Relaxed structures from a DFT study of a CuInP2S6-type monolayer of CuInP2Se6; at +1% biaxial strain

They can include metastable forms, forms that only their symmetry keeps from distorting, and reference structures, such as a clean host or a free molecule. Many lattices were held, and may come from another functional.

A free-standing sheet (1 Cu, 1 In, 2 P and 6 Se atoms), relaxed in r2SCAN+rVV10:
10
Lattice="5.6116 -3.2399 0 5.6116 3.2399 0 0 0 18" pbc="T T F"
Se 5.535 -1.109 7.32
Se 1.884 -0.999 7.32
Se 3.805 2.108 7.32
P 0 0 7.882
Cu 3.741 0 9
In 7.482 0 9
P 0 0 10.118
Se 3.805 -2.108 10.68
Se 1.884 0.999 10.68
Se 5.535 1.109 10.68

A free-standing sheet (1 Cu, 1 In, 2 P and 6 Se atoms), relaxed in r2SCAN+rVV10:
10
Lattice="5.6116 -3.2399 0 5.6116 3.2399 0 0 0 18" pbc="T T F"
Se 5.519 -1.272 7.141
Se 7.331 2.096 7.242
Se 3.714 1.917 7.467
P 5.525 3.133 7.879
Cu 4.526 0 9
In 7.414 0 9
P 5.525 -3.133 10.121
Se 3.714 -1.917 10.533
Se 7.331 -2.096 10.758
Se 5.519 1.272 10.859

A free-standing sheet (1 Cu, 1 In, 2 P and 6 Se atoms), relaxed in r2SCAN+rVV10:
10
Lattice="5.6116 -3.2399 0 5.6116 3.2399 0 0 0 18" pbc="T T F"
Se 5.618 -1.172 7.247
Se 1.915 -1.059 7.308
Se 3.838 2.06 7.367
P 5.645 3.216 7.881
Cu 3.401 0 9
In 7.46 0 9
P 5.645 -3.216 10.119
Se 3.838 -2.06 10.633
Se 1.915 1.059 10.692
Se 5.618 1.172 10.753

A free-standing sheet (1 Cu, 1 In, 2 P and 6 Se atoms), relaxed in r2SCAN+rVV10 while held at one point of the path of reversal:
10
Lattice="5.6116 -3.2399 0 5.6116 3.2399 0 0 0 18" pbc="T T F"
Se 5.519 -1.273 7.157
Se 7.33 2.096 7.256
Se 3.714 1.916 7.484
P 5.525 3.133 7.895
Cu 4.526 -0.002 9.015
In 7.415 -0.001 9.015
P 5.525 -3.133 10.137
Se 3.714 -1.916 10.547
Se 7.329 -2.094 10.775
Se 5.519 1.273 10.875

A free-standing sheet (1 Cu, 1 In, 2 P and 6 Se atoms), relaxed in r2SCAN+rVV10 while held at one point of the path of reversal:
10
Lattice="5.6116 -3.2399 0 5.6116 3.2399 0 0 0 18" pbc="T T F"
Se 5.614 -1.167 7.268
Se 1.912 -1.057 7.322
Se 3.836 2.063 7.382
P 5.644 3.218 7.897
Cu 3.409 -0.003 9.016
In 7.461 0.001 9.015
P 5.646 -3.218 10.135
Se 3.838 -2.063 10.651
Se 1.916 1.057 10.706
Se 5.618 1.169 10.766

A free-standing sheet (1 Cu, 1 In, 2 P and 6 Se atoms), relaxed in r2SCAN:
10
Lattice="5.6393 -3.2558 0 5.6393 3.2558 0 0 0 18" pbc="T T F"
Se 5.567 -1.124 7.321
Se 1.883 -1.003 7.321
Se 3.829 2.127 7.321
P 0 0 7.882
Cu 3.76 0 9
In 7.519 0 9
P 0 0 10.118
Se 3.829 -2.127 10.679
Se 1.883 1.003 10.679
Se 5.567 1.124 10.679

A free-standing sheet (1 Cu, 1 In, 2 P and 6 Se atoms), relaxed in r2SCAN:
10
Lattice="5.6393 -3.2558 0 5.6393 3.2558 0 0 0 18" pbc="T T F"
Se 5.559 -1.155 7.253
Se 1.858 -0.981 7.251
Se 3.86 2.137 7.253
P 0 0 7.836
In 7.519 0 8.749
P 0.001 0 10.086
Cu 3.76 0 10.35
Se 7.406 -2.074 10.753
Se 9.372 0.938 10.754
Se 5.781 1.135 10.754

A free-standing sheet (1 Cu, 1 In, 2 P and 6 Se atoms), relaxed in r2SCAN:
10
Lattice="5.6393 -3.2558 0 5.6393 3.2558 0 0 0 18" pbc="T T F"
Se 5.548 -1.288 7.141
Se 7.347 2.101 7.236
Se 3.736 1.933 7.471
P 5.549 3.148 7.878
Cu 4.575 0 9
In 7.456 0 9
P 5.549 -3.148 10.122
Se 3.736 -1.933 10.529
Se 7.347 -2.101 10.764
Se 5.548 1.288 10.859

A free-standing sheet (1 Cu, 1 In, 2 P and 6 Se atoms), relaxed in r2SCAN:
10
Lattice="5.6393 -3.2558 0 5.6393 3.2558 0 0 0 18" pbc="T T F"
Se 5.672 -1.201 7.23
Se 1.918 -1.077 7.309
Se 3.865 2.073 7.374
P 5.677 3.226 7.88
Cu 3.359 0 9
In 7.492 0 9
P 5.677 -3.226 10.12
Se 3.865 -2.073 10.626
Se 1.918 1.077 10.691
Se 5.672 1.201 10.77

A free-standing sheet (1 Cu, 1 In, 2 P and 6 Se atoms), relaxed in r2SCAN while held at one point of the path of reversal:
10
Lattice="5.6393 -3.2558 0 5.6393 3.2558 0 0 0 18" pbc="T T F"
Se 5.548 -1.289 7.156
Se 7.347 2.101 7.251
Se 3.737 1.932 7.487
P 5.549 3.148 7.894
Cu 4.575 -0.002 9.015
In 7.457 -0.001 9.015
P 5.549 -3.148 10.138
Se 3.736 -1.932 10.544
Se 7.346 -2.1 10.78
Se 5.549 1.289 10.875

A free-standing sheet (1 Cu, 1 In, 2 P and 6 Se atoms), relaxed in r2SCAN while held at one point of the path of reversal:
10
Lattice="5.6393 -3.2558 0 5.6393 3.2558 0 0 0 18" pbc="T T F"
Se 5.669 -1.198 7.249
Se 1.916 -1.076 7.323
Se 3.864 2.075 7.389
P 5.675 3.228 7.896
Cu 3.363 -0.004 9.016
In 7.494 0.001 9.015
P 5.677 -3.227 10.136
Se 3.865 -2.074 10.644
Se 1.919 1.076 10.706
Se 5.672 1.2 10.785

A free-standing sheet (1 Cu, 1 In, 2 P and 6 Se atoms), relaxed in PBEsol:
10
Lattice="5.5686 -3.2151 0 5.5686 3.2151 0 0 0 18" pbc="T T F"
Se 5.395 -1.1 7.272
Se 1.914 -0.909 7.267
Se 3.822 2.012 7.269
P 5.567 -3.214 7.828
In 7.424 0.001 8.71
P 0.001 0 10.076
Cu 3.715 -0.001 10.305
Se 7.331 -2.007 10.735
Se 9.211 0.919 10.738
Se 5.737 1.086 10.737

A free-standing sheet (1 Cu, 1 In, 2 P and 6 Se atoms), relaxed in PBEsol:
10
Lattice="5.5686 -3.2151 0 5.5686 3.2151 0 0 0 18" pbc="T T F"
Se 5.462 -1.255 7.13
Se 7.302 2.081 7.236
Se 3.67 1.836 7.494
P 5.475 3.096 7.878
Cu 4.511 0 9
In 7.358 0 9
P 5.475 -3.096 10.122
Se 3.67 -1.836 10.506
Se 7.302 -2.081 10.764
Se 5.462 1.255 10.87

A free-standing sheet (1 Cu, 1 In, 2 P and 6 Se atoms), relaxed in PBEsol:
10
Lattice="5.5686 -3.2151 0 5.5686 3.2151 0 0 0 18" pbc="T T F"
Se 5.456 -1.07 7.332
Se 1.914 -0.975 7.332
Se 3.767 2.045 7.332
P 0 0 7.879
Cu 3.713 0 9
In 7.425 0 9
P 0 0 10.121
Se 3.767 -2.045 10.668
Se 1.914 0.975 10.668
Se 5.456 1.07 10.668

A free-standing sheet (1 Cu, 1 In, 2 P and 6 Se atoms), relaxed in PBEsol while held at one point of the path of reversal:
10
Lattice="5.5686 -3.2151 0 5.5686 3.2151 0 0 0 18" pbc="T T F"
Se 5.461 -1.256 7.145
Se 7.302 2.081 7.252
Se 3.67 1.836 7.51
P 5.475 3.096 7.894
Cu 4.512 -0.001 9.016
In 7.358 0 9.016
P 5.475 -3.096 10.138
Se 3.67 -1.836 10.522
Se 7.302 -2.08 10.779
Se 5.462 1.256 10.886

A free-standing sheet (1 Cu, 1 In, 2 P and 6 Se atoms), relaxed in PBEsol while held at one point of the path of reversal:
10
Lattice="5.5686 -3.2151 0 5.5686 3.2151 0 0 0 18" pbc="T T F"
Se 5.456 -1.066 7.334
Se 1.913 -0.972 7.333
Se 3.766 2.049 7.33
P 5.568 -3.213 7.879
Cu 3.725 -0.01 9.001
In 7.426 -0.001 9.001
P 11.135 0 10.121
Se 3.764 -2.045 10.669
Se 1.912 0.973 10.67
Se 5.452 1.07 10.666

A free-standing sheet (1 Cu, 1 In, 2 P and 6 Se atoms), relaxed in LDA:
10
Lattice="5.5133 -3.1831 0 5.5133 3.1831 0 0 0 18" pbc="T T F"
Se 5.306 -1.072 7.292
Se 1.927 -0.879 7.287
Se 3.786 1.953 7.289
P 5.512 -3.182 7.83
In 7.351 0.001 8.693
P 0.001 0 10.067
Cu 3.678 -0.001 10.305
Se 7.267 -1.973 10.715
Se 9.104 0.91 10.719
Se 5.688 1.061 10.717

A free-standing sheet (1 Cu, 1 In, 2 P and 6 Se atoms), relaxed in LDA:
10
Lattice="5.5133 -3.1831 0 5.5133 3.1831 0 0 0 18" pbc="T T F"
Se 5.394 -1.235 7.138
Se 7.25 2.066 7.252
Se 3.625 1.793 7.511
P 5.419 3.061 7.882
Cu 4.476 0 9
In 7.282 0 9
P 5.419 -3.061 10.118
Se 3.625 -1.793 10.489
Se 7.25 -2.066 10.748
Se 5.394 1.235 10.862

A free-standing sheet (1 Cu, 1 In, 2 P and 6 Se atoms), relaxed in LDA:
10
Lattice="5.5133 -3.1831 0 5.5133 3.1831 0 0 0 18" pbc="T T F"
Se 1.914 -0.962 7.347
Se 5.389 -1.044 7.347
Se 3.723 2.006 7.347
P 0 0 7.883
Cu 3.675 0 9
In 7.352 0 9
P 0 0 10.117
Se 3.723 -2.006 10.653
Se 1.914 0.962 10.653
Se 5.389 1.044 10.653

A free-standing sheet (1 Cu, 1 In, 2 P and 6 Se atoms), relaxed in LDA while held at one point of the path of reversal:
10
Lattice="5.5133 -3.1831 0 5.5133 3.1831 0 0 0 18" pbc="T T F"
Se 5.392 -1.236 7.153
Se 7.25 2.066 7.268
Se 3.624 1.793 7.528
P 5.418 3.061 7.898
Cu 4.477 -0.001 9.016
In 7.283 0 9.016
P 5.419 -3.061 10.134
Se 3.625 -1.793 10.506
Se 7.25 -2.065 10.764
Se 5.394 1.235 10.878

A free-standing sheet (1 Cu, 1 In, 2 P and 6 Se atoms), relaxed in LDA while held at one point of the path of reversal:
10
Lattice="5.5133 -3.1831 0 5.5133 3.1831 0 0 0 18" pbc="T T F"
Se 1.914 -0.96 7.348
Se 5.39 -1.041 7.349
Se 3.722 2.01 7.345
P 5.513 -3.181 7.884
Cu 3.683 -0.006 9.001
In 7.352 0 9.002
P 5.512 3.183 10.117
Se 3.721 -2.007 10.655
Se 1.913 0.96 10.655
Se 5.387 1.043 10.652
